Crystal, Space group, System, Theory, Remark, Result
YPd2Sn, P63/mmc, "(10-10) surface, 7.8 Å film", hybrid DFT (HSE06), -, E_vac − E_F 3.62 eV
MoNi2 intermetallic, Cmcm, "(001) slab, film 4.2 angstroms in thickness", DFT (r2SCAN), -, E_vac − E_F 4.84 eV
Co2CuSn4 intermetallic, C2/m, -, DFT-PBEsol, -, V/N 18.1 A^3/atom
molybdenum chromium carbide (Mo3CrC4), Imm2, "(100) slab, film 5.7 angstroms in thickness", DFT (r2SCAN), -, surface energy γ 3.41 J/m^2
Sc4SiPS2(100) surface, I-4m2, film 5.2 angstroms in thickness, HISS, -, E_vac − E_F 3.33 eV
Ba5Ag intermetallic, P4/mmm, "platinum-on-silver substitution, site fraction 1/4", r2SCAN+SOC, -, DOS near E_F (about ±0.4 eV) 1.310 states/eV per atom
Mo4Rh5Zn intermetallic, P4/mmm, "(101) slab, film 5.4 angstroms in thickness", DFT-PBEsol, -, DOS near E_F (about ±0.2 eV) 0.965 states/eV per atom
Th2NAsO, P3m1, "neutral thorium-site vacancy (next to 3 N and 1 O), pure-element reservoirs, 30-atom supercell", SevenNet-l3i5 (machine-learned potential), -, formation energy E_f 6.73 eV
CaMg8Y3 intermetallic, P3m1, -, OFR2, -, DOS near E_F (about ±0.4 eV) 0.939 states/eV per atom
Ti2TaMo3 intermetallic, P3m1, "(11-20) slab, film 6.8 angstroms in thickness", hybrid DFT (HSE06), -, computed VBM–CBM gap 0.00 eV
Ni2AgSi, P4/mmm, "(110) surface, 5.8 Å film", hybrid DFT (HSE06), doubtful: it includes the strain energy of another functional's geometry, surface energy γ 1.32 J/m^2
Cu2ZnGeS2Se2, Pmn21, "(010) surface, 13.2 Å film", DFT (r2SCAN), -, ionization potential 5.02 eV